Computed values

Pb2NpS4 in Pbam, no. 55 | r²SCAN+rVV10 shifted to the HSE06 gap | refractive index for 589 nm light polarised parallel to the a-axis: 3.29 | refractive index n along [010] at λ = 589 nm: 2.98 | refractive index at 589 nm for light polarized along c: 3.23
C24H24CuN6O8S2 in P-1, no. 2 | r²SCAN+rVV10 | E_hull: 250 meV atom⁻¹ | cohesive energy E_c: 4.91 eV/atom | mass density: 1.86 g/cm3